Calculated properties

MoNTi (1 1 0) (I4_1md), thickness t = 5.9 Å by DFT-PBEsol → work function 3.6 eV
TaSiC2 (P63mc), (11-20) surface, 6.4 Å film by DFT-PBEsol → work function 4.0 eV
Ge2SSe, Sb substituting for S (site 1 of 2) in a sheet, 12.5% Sb by DFT-PBE → work function 4.3 eV
Al2NiRu (1 1 0) (P4/mmm), thickness t = 10.5 Å by DFT-PBE → work function 4.8 eV
MoW3 (0 1 0) (Cmmm), thickness t = 8.9 Å by DFT-PBE → work function 4.9 eV
fluorite-type Al2Cu (Fm-3m), (110) surface, 8.1 Å film by DFT-PBEsol → work function 4.6 eV
fcc lithium (0 0 1), thickness t = 6.5 Å by DFT-PBEsol → work function 3.2 eV; vs experimental value: Li (Im-3m): work function 3 eV
N4Ti3Zr (11-20) (R-3m), thickness t = 7.7 Å by DFT-r2SCAN → work function 2.7 eV